Crystal, Case, Theory, Remark, Partial charge of the attacked germanium from Bader analysis [e], AIM charge on the departing selenium atom [e], Partial charge (Bader) on the molecule's Br [e], QTAIM charge of the transferred H atom [e]
a-GeSe2, "reaction Ge-Se + HBr → Ge-Br + H-Se of one molecule with one Ge-Se bond, at one 2.51 Å bond picked as typical, with the attacked Ge bonded to 3 Se and 1 Ge, and the leaving Se to 3 Ge at angles of 105° and 111° to the bond, in the product", r²SCAN+rVV10, a learned potential made the glass, 0.82, -0.29, -0.45, 0.04